First-principles data

1. HfP2O6F2 (space group P-3m1): rev-vdW-DF2 theoretical min. direct gap 4.806 eV